Calculated properties

Task: estimate the r²SCAN result for InGaPSb in P3m1.
Answer: density of states within about 0.2 eV of the Fermi energy 0.124 states/eV per atom